monoclinic Sc2IBr3 [C2/m] by r2SCAN+rVV10 -> computed layer band gap 0.34 eV, computed layer least direct gap within one spin 0.37 eV, computed layer band gap with spin-orbit coupling 0.34 eV
triclinic RbAgBi2Br8 [P-1] by r2SCAN+rVV10 -> computed layer band gap 2.03 eV, computed layer band gap with spin-orbit coupling 1.48 eV
orthorhombic BiSbO3 [Pnnm] by r2SCAN+rVV10 -> computed layer band gap 3.82 eV, computed layer band gap with spin-orbit coupling 3.28 eV
triclinic AgBSe2 [P-1] by DFT-HSE06 -> computed layer band gap 2.39 eV